{"formula": "F-terminated amorphous HfO₂ (6.7 F nm⁻²)", "case": "N atom (bonded to 2 C and Hf) of intact adsorbed HfCp(NMe2)3, adsorbate coverage of 0.84 per nm²", "xc": "PBEsol ΔSCF on r²SCAN+rVV10 geometries", "remark": "its lab check passed, but had no case like this; one small patch, and a learned potential made the glass; the surface is metastable, as it has a lower form", "N 1s binding energy (referenced to the vacuum level of the adsorbate-free surface, calibrated to one measured line) [eV]": 403.82}
{"formula": "clean (110) surface of molybdenum", "case": "band of the in-plane vibration of H bonded to three Mo (mixed with the up-and-down vibration of H bonded to three Mo; the lower in wavenumber of 2 such; one mode per cell) at the reacting site before the step NMe2* + H* → HNMe2 (earlier: HNMe2 dissociates at a bond to H), simulation cell of 1.1 nm²", "xc": "rev-vdW-DF2", "remark": "such values missed their lab check in r2SCAN+rVV10", "harmonic wavenumber [cm⁻¹]": 753}
{"formula": "aqueous [Ge(C6H5O3)(OH)3(H2O)]", "case": "distorted octahedral, singlet, ligand bound by 1 carbonyl O and 1 phenolic O; ligand, in any protonation state: maltolate", "xc": "ωB97M-V/SMD//B3LYP-D4 with no outer waters", "energy of the highest occupied molecular orbital [eV]": -8.889, "lowest virtual orbital energy ε_L (possibly a diffuse state) [eV]": 0.229, "ΔE_solv (continuum model) [kJ mol⁻¹]": -113.1, "total dipole μ_tot [D]": 10.43}
{"formula": "cubic KTaO₃", "sg": "Pm3̄m, no. 221", "case": "cubic perovskite, uniaxial tension along [100], lateral stresses relaxed", "xc": "RPBE", "remark": "past the first instability in r2SCAN", "true axial stress σ_t under 1% tensile strain [GPa]": 3.43, "true axial stress σ_t under 2.5% tensile strain [GPa]": 7.91, "true axial stress σ_t under 5% tensile strain [GPa]": 13.9, "true axial stress σ_t under 7.5% tensile strain [GPa]": 18.4, "true axial stress σ_t under 10% tensile strain [GPa]": 21.6, "true axial stress σ_t under 12.5% tensile strain [GPa]": 23.9}
{"formula": "Ag on the Si site at the (011) twin boundary in MnP-type NiSi", "case": "segregant areal density 3.01 nm^-2", "xc": "r²SCAN + Landauer transport", "remark": "this method missed its lab check on pure metals' clean boundaries; the solute hardly binds there; the solute's site lies off the boundary plane; may not be converged", "Δγ_GB (specific resistance change from the clean GB) [fΩ m²]": 0.74, "specific resistance [fΩ m²]": 2.58, "mean electron reflection probability [%]": 59.2, "areal Landauer conductance [×10¹⁵ S/m²]": 0.2299}
{"formula": "amorphous multicomponent oxide with In, Ga and Zn cations in a mole ratio of 4:1:1", "case": "H atom (of a hydroxyl; nearest O at 1.018 and 1.60 Å; its O has In at 2.21 Å (which has 6 O), In at 2.25 Å (6 O), In at 2.30 Å (6 O)) at interstitial H (charge +1; as a hydroxyl; nearest metals In at 2.5 Å, In at 2.6 Å, In at 2.6 Å, In at 2.7 Å and Ga at 2.8 Å)", "xc": "HSE06 on r²SCAN geometries", "remark": "such values missed their lab check, which had only other elements; a learned potential made the glass", "²H quadrupolar coupling constant (C_Q) [MHz]": 0.155, "electric-field-gradient (EFG) asymmetry η": 0.06}
{"formula": "amorphous In-Ga-Zn oxide (In:Ga:Zn = 1:1:2)", "case": "O atom (bonded to 1 In and 2 Zn; 2.53 Å from the defect) at an O vacancy (charge +2; the missing O was bonded to 2 In and 2 Zn; nearest metals Zn at 2.3 Å, In at 2.3 Å, In at 2.3 Å, Zn at 2.8 Å and Zn at 3.2 Å)", "xc": "DFT (r2SCAN)", "remark": "not checked against measurements; a learned potential made the glass; without the cell's charged background, about 0.2 eV higher per unit of positive charge; with the core hole its sign may differ", "O 1s binding energy shift without final-state effects, relative to the O average in the defect-free film [eV]": 0.12, "defect-induced initial-state shift in the O 1s binding energy of the same atom [eV]": 0.68}
{"formula": "clean Ge(001)-2×1", "case": "band of the bend of GeH bonded to three Ge (one mode per cell) at the reacting site after the step SiH2Cl2(g) → SiHCl2* + H* (at the two atoms of one dimer (bare Ge and bare Ge)), 2.6 nm² cell", "xc": "rev-vdW-DF2", "remark": "the product may have lower forms", "harmonic wavenumber [cm⁻¹]": 514}
{"formula": "MgO", "case": "Na interstitial defect, charge state +1, free-carrier scattering neglected", "xc": "HSE06 (partly with r²SCAN force constants) + T-matrix and Boltzmann transport", "remark": "the same calculation in r2SCAN missed its lab check on dopants that give free carriers; the defect's scattering is probably a little low; may not be converged in the phonon mesh", "defect concentration for a 10% reduction in lattice thermal conductivity at 300 K [per cm³]": 1.2e+19, "defect concentration for a 50% reduction in lattice thermal conductivity at 300 K [per cm³]": 2.2e+20}
{"formula": "amorphous In-Ga oxide (In:Ga = 1:2)", "case": "O atom (bonded to 1 In and 2 Ga; 3.52 Å from the defect) at an O vacancy with one H 2.3 Å away (charge -1; as H on metal; the missing O was bonded to 1 In and 3 Ga; the metals nearest to the vacant site are Ga at 1.6 Å, Ga at 1.7 Å, Ga at 2.3 Å, In at 2.7 Å and Ga at 3.3 Å)", "xc": "HSE06 on r²SCAN geometries", "remark": "such values missed their lab check; a learned potential made the glass; metals trap two of the electrons, and in HSE06 such forms are almost never as stable as charge +1", "¹⁷O NMR quadrupolar coupling parameter C_Q [MHz]": -4.67}
{"formula": "thermal ALD of TiSi2 on Si/Ti-terminated C54-TiSi2(131) (axes a < b < c) from Ti(CH3CH(CH3)O)4, then SiCl4, then H2", "case": "doses: 10 Pa for 2 s then 100 Pa for 10 s then 100 Pa for 10 s, with 5 s purges", "xc": "a mean-field microkinetic model on rev-vdW-DF2 (worse than guessing on published processes)", "remark": "this model missed its lab check; growth from the precursor alone may be false; the model has no sink for the precursor's carbon, so any that stays limits growth; saturation is unsure, as dense layers rebuild the surface; no growth of TiSi2, with solid TiC favoured; that may be false, as this functional puts deposition too far uphill; not yet steady", "net number of Si atoms deposited per unit area per cycle at 200 °C [atoms/nm²]": 0.013, "net number of Ti atoms deposited per unit area per cycle at 200 °C [atoms/nm²]": 0.00}
{"formula": "adsorbate-free W₂N(001) (tetragonal, β-Mo₂N prototype)", "case": "ordered monolayer of the carboxylic acid C9H18O2 (R-COOH → RCOO* + ½ H2, R = octyl), 3.64 molecules/nm², 2 per cell", "xc": "r²SCAN+rVV10 on rev-vdW-DF2 geometries", "remark": "not checked against measurements; the uncoated surface has a lower, rebuilt form", "grafting energy per molecule from the vapour onto the ungrafted surface (favourable when negative) [eV]": -3.55}
{"formula": "zincblende BN", "case": "pair made of C on the B site and O on the N site, charge +1, spin 1/2, about C3v symmetry, nucleus: B with 4 N at 1.56 Å, 4.84 Å from the atom with the most spin, mean of 3 alike", "xc": "DD-PBE0 on HSE06 geometries", "¹¹B isotropic HFCC [MHz]": 1.11, "¹¹B anisotropic hyperfine constant b (A∥ = a + 2b) [MHz]": 0.26, "C_Q(¹¹B) [MHz]": -0.09, "net unpaired spin inside the atomic Voronoi polyhedron [electrons]": 0.002}
{"formula": "initially bare Si(111), with adatoms and rest atoms (2×2), after adsorbing 10.4 I per nm²", "case": "removal of one surface atom as SiI4(g), 1.53 nm² cell", "xc": "r²SCAN+rVV10", "remark": "not checked against measurements; a rebuilt layer, which a real surface needn't reach; an upper bound", "removal energy at the easiest site found, with any ligands taken from the surface [eV]": 0.72}
{"formula": "amorphous In-Zn oxide (In:Zn = 1:2)", "case": "Zn atom (bonded to 4 O; 3.24 Å from the defect) at interstitial H (charge -1; as H on metal; nearest metals Zn at 1.6 Å, Zn at 1.7 Å, Zn at 3.2 Å, Zn at 3.2 Å and Zn at 3.2 Å)", "xc": "LAK on r²SCAN geometries", "remark": "such values missed their lab check; a learned potential made the glass; usually not the lowest form at this charge", "zinc-67 quadrupolar coupling C_Q [MHz]": 30.0}
{"formula": "the reaction NH3* → NH2* + H* on Al/Co-terminated CoAl(110) precovered with 6.6 AlCl per nm²", "case": "0.91 nm² cell", "xc": "RPBE//rev-vdW-DF2", "remark": "not checked against measurements", "ΔE of reaction with adsorbates at infinite separation [eV]": 0.01}